First-principles data

1. Ag₄SiTe₅ in I4: DFT-HSE06 bandgap calculated with spin–orbit coupling (SOC) 0.00 eV
2. ZrTe₂Br₅ in C2/m: r²SCAN+rVV10 electric field gradient Vzz at Zr 1.83 ×10²¹ V/m², asymmetry parameter of the electric field gradient at Zr 0.66, absolute value of the nuclear quadrupole coupling constant of zirconium 7.81 MHz, highest Zr NQR frequency 2.18 MHz
3. silver copper palladium chloride (Ag₂CuPdCl₆) in P1: DFT-HSE06 max. abs. magnetic moment per Cu atom (within atomic spheres) 0.62 Bohr magnetons
4. cesium strontium manganese bromide (CsSrMn₂Br₈) in P3̄: r²SCAN+U+rVV10 strontium 4d density of states at the Fermi energy per eV per strontium atom 0.070, manganese 3d density of states at the Fermi energy per eV per manganese atom 0.72, bromine 4p density of states at the Fermi energy per eV per bromine atom 0.98
5. titanium oxide (Ti₁₁O₁₈) in P1: r²SCAN+U bulk modulus K 172 GPa
6. Ba3Sc2HfO9 in P-3m1: DFT-r2SCAN bulk modulus K 138 GPa
7. Ho₂O₂Se in P3̄m1: DFT-r2SCAN in-plane (ab) electron effective mass 0.58 m_e, electron mass parallel to the c-axis 0.78 m_e
8. HfTiMnIn intermetallic in P4mm: DFT-r2SCAN electric field gradient Vzz at In -6.10 ×10²¹ V/m², asymmetry parameter of the electric field gradient at In 0.00, absolute value of the nuclear quadrupole coupling constant of indium 114 MHz, highest In NQR frequency 19.0 MHz
9. silver copper aluminum telluride (AgCuAl₂Te₄) in I4̄2m: r²SCAN+rVV10 in-plane (ab) electron effective mass 0.16 m_e, electron mass parallel to the c-axis 0.22 m_e
10. PHS₂ in Pna2₁: r²SCAN+SOC valence-band spin splitting 4 meV, valence-band spin-splitting coefficient α 0.14 eV Å, conduction-band spin splitting 0.00 meV
11. MnFeSbO₆ in P4₂nm: r²SCAN+U net magnetic moment μ 0.00 μB/atom
12. Li3BO3 in P21/c: DFT-r2SCAN single-crystal elastic constant C44 68.9 GPa, single-crystal elastic constant C55 44.1 GPa, single-crystal elastic constant C66 27.4 GPa, single-crystal elastic constant C15 3.9 GPa, single-crystal elastic constant C25 -1.1 GPa, single-crystal elastic constant C35 23.9 GPa